Compound  Symmetry  Case  Method  Remark  Result
HfTiNbN3  P3m1  -  MS0  -  N(E) within ~0.2 eV of EF 0.365 states/eV per atom
In₂Sn₇  P3̄1m  (101̄0)-oriented surface, thickness t = 9.8 Å  HSE12s+SOC  -  N(E) within ~0.2 eV of EF 0.388 states/eV per atom
Ca2Au2Zn  P4/mbm  (100) surface, 3.7 Å film  r²SCAN  doubtful  N(E) within ~0.2 eV of EF 0.508 states/eV per atom
Ir4Pt5  I4/mmm  (100) surface, 16.5 Å film  PBEsol  -  N(E) within ~0.2 eV of EF 1.550 states/eV per atom
MnNi3  P63/mmc  (0001) surface, 8.1 Å film  rev-vdW-DF2  -  N(E) within ~0.2 eV of EF 1.286 states/eV per atom; electron spin polarization in an energy window around EF -38.45 %; largest local spin magnetic moment μ_spin 3.574 μB
CoNiZnGe  F-43m  (110) surface, 6.0 Å film  r2SCAN+rVV10  doubtful  N(E) within ~0.2 eV of EF 0.514 states/eV per atom; electron spin polarization in an energy window around EF -17.58 %
Mg₂ScSn₃  Cmmm  (100)-oriented surface, thickness t = 4.5 Å  r2SCAN+D3(BJ)-ATM  doubtful  N(E) within ~0.2 eV of EF 0.770 states/eV per atom
HfTa₂C₂  Immm  -  vdW-DF3-opt1  -  N(E) within ~0.2 eV of EF 0.304 states/eV per atom
TiNi5  -  (010) film, about 10 Å thick  PBEsol  -  N(E) within ~0.2 eV of EF 1.149 states/eV per atom
FeCoNi  P4/mmm  (110)-oriented surface, thickness t = 5.2 Å  PBEsol  -  N(E) within ~0.2 eV of EF 1.206 states/eV per atom; electron spin polarization in an energy window around EF -69.09 %; largest local spin magnetic moment μ_spin 2.891 μB
Hf₃Zr₃GaBi₂  P6̄2m  -  PBEsol  -  N(E) within ~0.2 eV of EF 0.376 states/eV per atom; GH 56.90 GPa; Hill Young's modulus EH 146.7 GPa; C11 198.6 GPa; C12 86.65 GPa; C13 83.18 GPa
YCuAs₂  I4/mmm  (100)-oriented surface, thickness t = 5.8 Å  GAM  -  N(E) within ~0.2 eV of EF 0.554 states/eV per atom
TaRh₂Al  P4/mmm  (110)-oriented surface, thickness t = 6.1 Å  r²SCAN  doubtful  N(E) within ~0.2 eV of EF 0.616 states/eV per atom
YNi₂Ge  -  (101̄0) surface slab, thickness: approx. 10 Å, indexing: ordered cell  LDA  -  N(E) within ~0.2 eV of EF 0.671 states/eV per atom
MoCuAl₄  P4/mmm  (101)-oriented surface, thickness t = 13.5 Å  r2SCAN+SOC  doubtful: the cells may differ in a second way, such as a distortion that only some of them made, so their differences needn't come from the stated change  N(E) within ~0.2 eV of EF 0.505 states/eV per atom
Mg₄RhPd₂Au  R3̄m  (112̄0)-oriented surface, thickness t = 8.9 Å  r²SCAN  -  N(E) within ~0.2 eV of EF 0.402 states/eV per atom
copper diselenide  -  (101̄0) surface slab, roughly 10 Å in thickness, outermost Se sites occupied by Te  HSE06  -  N(E) within ~0.2 eV of EF 0.412 states/eV per atom
NiAu5  C2/m  (100) surface, 13.1 Å film  PBEsol  -  N(E) within ~0.2 eV of EF 0.557 states/eV per atom
IrBiO₄  P2₁/c  (001)-oriented surface, thickness t = 11.0 Å  r2SCAN+D3(BJ)  -  N(E) within ~0.2 eV of EF 0.549 states/eV per atom
YIrSi  Pnma  (010)-oriented surface, thickness t = 6.3 Å  r2SCAN+SOC  -  N(E) within ~0.2 eV of EF 0.559 states/eV per atom
TaPtSe₃Te  Cm  nanosheet, layer number N = 1  rVV10  -  N(E) within ~0.2 eV of EF 0.684 states/eV per atom
CaLaNi₄Ge₂  P6̄m2  (112̄0)-oriented surface, thickness t = 4.1 Å  HSE06  -  N(E) within ~0.2 eV of EF 0.558 states/eV per atom
PdPtGe  P6₃mc  (101̄0)-oriented surface, thickness t = 3.5 Å  r²SCAN  -  N(E) within ~0.2 eV of EF 0.355 states/eV per atom
WAu  Pm3̄m  -  LDA  -  N(E) within ~0.2 eV of EF 1.322 states/eV per atom; ⟨vF⟩ 3.664 10⁵ m/s